Computed values

PBEsol predicts that Si self-diffusion along the Σ5 (310)[001] symmetric tilt grain boundary in diamond-cubic Si (charge 0) (remark: not checked against measurements; a lower path may exist) has an E_m^vac along [13̄0] for Si of 1.41 eV, a Si self-interstitial migration energy along [001] of 0.64 eV and a Si self-interstitial migration energy along [13̄0] of 0.34 eV.